Computed values

[DFT-r2SCAN] BaPd3F9 (space group C222_1, no. 20): DOS effective mass md* of the conduction band = 21 m₀, NC (300 K) = 2.3e+21 per cm³, separation between the lowest conduction band and the next one of the same spin = 0.00 eV, hole effective mass mh* = 29 m₀, m*_DOS,h = 19 m₀, effective DOS Nv (T = 300 K) = 2e+21 per cm³
[DFT-HSE06] orthorhombic Li3CrF6: DOS effective mass md* of the conduction band = 29 m₀, NC (300 K) = 4e+21 per cm³, hole effective mass mh* = 27 m₀, smallest eigenvalue of the hole effective mass tensor = 17 m₀, m*_DOS,h = 19 m₀, effective DOS Nv (T = 300 K) = 2e+21 per cm³
[DFT-r2SCAN] K3Pb2PaO6 (space group P-3m1): DOS effective mass md* of the conduction band = 4.4 m₀, NC (300 K) = 2.3e+20 per cm³, CB1–CB2 separation = 0.41 eV, hole effective mass mh* = 1.9 m₀, m*_DOS,h = 6.5 m₀, effective DOS Nv (T = 300 K) = 4.1e+20 per cm³
[r2SCAN+rVV10] RbAgI2 (space group Cmcm, no. 63): DOS effective mass md* of the conduction band = 0.32 m₀, NC (300 K) = 4.4e+18 per cm³, CB1–CB2 separation = 1.27 eV, hole effective mass mh* = 1.2 m₀, m*_DOS,h = 3.5 m₀, effective DOS Nv (T = 300 K) = 1.7e+20 per cm³
[DFT-r2SCAN] NaAlCr2O8 (space group C2/m): DOS effective mass md* of the conduction band = 3.8 m₀, NC (300 K) = 1.9e+20 per cm³, CB1–CB2 separation = 0.25 eV, hole effective mass mh* = 2.2 m₀, m*_DOS,h = 3.6 m₀, effective DOS Nv (T = 300 K) = 1.7e+20 per cm³
[r2SCAN+rVV10] C17H20O2 (space group P-1, no. 2): DOS effective mass md* of the conduction band = 10 m₀, NC (300 K) = 8.5e+20 per cm³, CB1–CB2 separation = 0.16 eV, hole effective mass mh* = 5.5 m₀, m*_DOS,h = 6.4 m₀, effective DOS Nv (T = 300 K) = 4.1e+20 per cm³
[DFT-r2SCAN] Cu(O2)F (space group Pmn2_1, no. 31): DOS effective mass md* of the conduction band = 2.4 m₀, NC (300 K) = 9.6e+19 per cm³, separation between the lowest conduction band and the next one of the same spin = 0.14 eV, hole effective mass mh* = 2.8 m₀, m*_DOS,h = 6.8 m₀, effective DOS Nv (T = 300 K) = 4.4e+20 per cm³
[r2SCAN+rVV10] Pb3Se2Br2 (space group C2/m, no. 12): DOS effective mass md* of the conduction band = 0.47 m₀, NC (300 K) = 8.2e+18 per cm³, CB1–CB2 separation = 0.71 eV, hole effective mass mh* = 0.51 m₀, m*_DOS,h = 1.1 m₀, effective DOS Nv (T = 300 K) = 3e+19 per cm³
[r2SCAN+U] Ba3BiFe2O8 (space group P-3m1, no. 164): DOS effective mass md* of the conduction band = 1.1 m₀, NC (300 K) = 2.9e+19 per cm³, separation between the lowest conduction band and the next one of the same spin = 2.03 eV, hole effective mass mh* = 26 m₀, m*_DOS,h = 22 m₀, effective DOS Nv (T = 300 K) = 2.6e+21 per cm³
[r2SCAN+rVV10] β-TeI (space group C2/m, no. 12): DOS effective mass md* of the conduction band = 0.72 m₀, NC (300 K) = 1.5e+19 per cm³, CB1–CB2 separation = 0.06 eV, hole effective mass mh* = 1.3 m₀, m*_DOS,h = 2.4 m₀, effective DOS Nv (T = 300 K) = 9.5e+19 per cm³
[r2SCAN+U] In2V2O7 (space group Cm, no. 8): DOS effective mass md* of the conduction band = 1.4 m₀, NC (300 K) = 4.1e+19 per cm³, separation between the lowest conduction band and the next one of the same spin = 0.14 eV, energy offset to the CBM of the other spin channel = 0.90 eV, hole effective mass mh* = 2.1 m₀, m*_DOS,h = 1.5 m₀
[DFT-r2SCAN] CaAgScS3 (space group Cmcm, no. 63): DOS effective mass md* of the conduction band = 1.1 m₀, NC (300 K) = 2.8e+19 per cm³, CB1–CB2 separation = 0.04 eV, hole effective mass mh* = 0.88 m₀, m*_DOS,h = 1.2 m₀, effective DOS Nv (T = 300 K) = 3.2e+19 per cm³